DFT results

| Crystal | Symmetry | Case | Theory | Remark | Result |
|---|---|---|---|---|---|
| Si | - | interstitial N atom neighboring an interstitial N atom, minimum-energy configuration at every charge state | hybrid DFT (HSE06) | - | change in formation energy at a hydrostatic volume change of -1.5% (charge 0) 127 meV; change in formation energy at a hydrostatic volume change of +1.5% (charge 0) -121 meV; change in formation energy at -2% biaxial strain in the (001) plane in the most favourable orientation (charge 0) -193 meV; change in formation energy at +2% biaxial strain in the (001) plane in the most favourable orientation (charge 0) -402 meV; change in formation energy at -1% strain under uniaxial stress along [110] in the most favourable orientation (charge 0) -82 meV; change in formation energy at +1% strain under uniaxial stress along [110] in the most favourable orientation (charge 0) -156 meV |
| 4H-SiC | - | Hf on the Si site, minimum-energy configuration at every charge state | hybrid DFT (HSE06) | not checked against measurements | change in formation energy at a hydrostatic volume change of -1.5% (charge 0) 224 meV; change in formation energy at a hydrostatic volume change of +1.5% (charge 0) -218 meV; change in formation energy at -2% biaxial strain in the (001) plane (charge 0) 611 meV; change in formation energy at +2% biaxial strain in the (001) plane (charge 0) -629 meV; change in formation energy at -1% strain under uniaxial stress along [100] (charge 0) 119 meV; change in formation energy at +1% strain under uniaxial stress along [100] (charge 0) -127 meV |
| monoclinic HfO2 | P21/c | C on O's site next to interstitial Li, in its lowest form at each charge | hybrid DFT (HSE06) | not checked against measurements | change in formation energy at a hydrostatic volume change of -1.5% (charge -1, Fermi level at the valence band top) 192 meV; change in formation energy at a hydrostatic volume change of +1.5% (charge -1, Fermi level at the valence band top) -163 meV; change in formation energy at -2% biaxial strain in the (001) plane (charge -1, Fermi level at the valence band top) 374 meV; change in formation energy at +2% biaxial strain in the (001) plane (charge -1, Fermi level at the valence band top) -303 meV; change in formation energy at -1% strain under uniaxial stress along [100] (charge -1, Fermi level at the valence band top) 133 meV; change in formation energy at +1% strain under uniaxial stress along [100] (charge -1, Fermi level at the valence band top) -126 meV |